{"formula": "chalcopyrite CdSnAs₂", "case": "(100) in-plane biaxial strain of -0.5%", "expt.": "unstrained CdSnAs2 (chalcopyrite, I-42d): band gap 0.26 eV", "xc": "HSE", "computed electronic band gap [eV]": 0.29}
{"formula": "SrCaS4", "sg": "P2/c", "xc": "HSEsol", "computed electronic band gap [eV]": 2.57}
{"formula": "Cd4SSe2Te", "sg": "P3m1", "xc": "mTASK", "computed electronic band gap [eV]": 1.54}
{"formula": "CsTl₂NbTe₄", "sg": "I4̄2m, no. 121", "xc": "evGW0@PBEsol", "computed electronic band gap [eV]": 2.67}